DFT results

| Compound | System | Functional | Remark | Barium segregation energy from the film interior, negative if favorable [eV per Ba] |
|---|---|---|---|---|
| a free-standing (001) film of 6 cation layers cut from monoclinic (P21/c) ZrO2 | 2×1 cell, bare, doped with 1 Ba for Zr and 1 O vacancy per 54 Å² cell, dopants in the outermost cation layer | r2SCAN on r2SCAN+rVV10 geometries | the same calculation in r2SCAN+rVV10 missed its lab check; the doped film is only metastable with the dopants in the middle | -2.908 |